Calculated properties

crystal; symmetry; system; method; remark; result
BaLa2Co; P-3m1, #164; (11-20) surface, 10.1 Å film; DFT-HSE06; -; density of states within about 0.2 eV of the Fermi level 0.999 states/eV per atom
WTi2VC4; C2/m, #12; -; HSEsol; -; density of states within about 0.2 eV of the Fermi level 0.306 states/eV per atom
NbW5Mo4; P4/mmm; -; r2SCAN+SOC; doubtful; density of states within about 0.2 eV of the Fermi level 0.528 states/eV per atom
Hf4NbC5; I4/m, #87; (100) surface, 7.2 Å film; r2SCAN+SOC; -; density of states within about 0.2 eV of the Fermi level 0.279 states/eV per atom
TaPd2Au6; C2/m; -; vdW-DF-cx; doubtful; density of states within about 0.2 eV of the Fermi level 0.486 states/eV per atom
Nb4WMo5; P4/mmm, #123; -; DFT-PBEsol; -; "density of states within about 0.2 eV of the Fermi level 0.589 states/eV per atom; shear modulus (Hill average) 103.0 GPa; Young's modulus (Hill average) 271.2 GPa; elastic constant C11 437.1 GPa; elastic constant C12 141.5 GPa; elastic constant C13 155.2 GPa"
Hf4ZnInC2; P-6m2; (11-20) surface, 4.9 Å film; DFT-HSE06; -; density of states within about 0.2 eV of the Fermi level 0.540 states/eV per atom
Y2IrSi; Amm2; -; r2SCAN+D3(BJ)-ATM+SOC; -; "density of states within about 0.2 eV of the Fermi level 0.621 states/eV per atom; mean Fermi velocity 3.157 10⁵ m/s"
CrB-type MoB; -; -; DFT-HSE06; -; "density of states within about 0.2 eV of the Fermi level 0.355 states/eV per atom; mean Fermi velocity 7.053 10⁵ m/s"
KPrO2; R-3m; (11-20) surface, 3.6 Å film; DFT-PBEsol; -; "density of states within about 0.2 eV of the Fermi level 1.527 states/eV per atom; spin polarisation near the Fermi level 94.51 %"
Fe3Ni; R-3m, #166; (0001) surface, 5.7 Å film; DFT-r2SCAN; -; "density of states within about 0.2 eV of the Fermi level 0.741 states/eV per atom; spin polarisation near the Fermi level -58.55 %; largest spin moment on one atom 3.175 μB"
TaNb6; I4/mmm, #139; (100) surface, 6.5 Å film; DFT-HSE06; doubtful: the cells may differ in a second way, such as a distortion that only some of them made, so their differences needn't come from the stated change; density of states within about 0.2 eV of the Fermi level 0.908 states/eV per atom